DFT results

Compound  Case  Method  Remark  Result
hydroxylated m-HfO2(001) [7.6 bridging OH nm⁻²]  etch step *Hf + *OH + HF(g) + H2O(g) → *Hf-F + H2O(g) + H2O(g) (HF turning OH into H2O, with H2O as the proton's relay), 1.06 nm^2 surface supercell  HSE06-D3(BJ)//r2SCAN+rVV10  not checked against measurements; a better way to the gas may need less  total desorption energy of both gaseous products 1.76 eV
α-quartz SiO2(0001) with a silanol number of 9.7 OH/nm² (all geminal)  etch step (*O)SiF3 + HCl(g) + H2O(g) → *OH + H2O(g) + SiClF3(g) (HCl breaking the last Si-O back bond, with H2O as the proton's relay; once the site has reacted with 1 HF), supercell cross-section 1.44 nm²  HSE06-D3(BJ)//r2SCAN+rVV10 with a CCSD(T) cluster correction  not checked against measurements; a better way to the gas may need less  total desorption energy of the two gaseous products 1.26 eV
a-InGaZnO4, surface OH number density = 6.9 per nm²  etch step *Zn + *OH + HF(g) + H2O(g) → *Zn-F + H2O(g) + H2O(g) (HF turning OH into H2O, with H2O as the proton's relay, with its F going to Zn), 1.16 nm^2 surface supercell  ωB97M-V//r2SCAN+rVV10  not checked against measurements; a better way to the gas may need less; one patch of a glass that a learned potential made; the surface is metastable, as it has a lower form  total desorption energy of both gaseous products 2.24 eV
chlorinated (0001) surface of α-Al2O3 bearing 5.1 terminal chlorine atoms and 5.1 bridging OH groups per square nanometer  etch step *AlCl + *OH + HF(g) + HF(g) → *AlCl-F + HF(g) + H2O(g) (HF turning OH into H2O, with a second HF as the proton's relay), supercell cross-section 1.37 nm²  rev-vdW-DF2//r2SCAN+rVV10  not checked against measurements; includes a rearrangement after desorption; the product is barely a minimum  total desorption energy of the two gaseous products -0.45 eV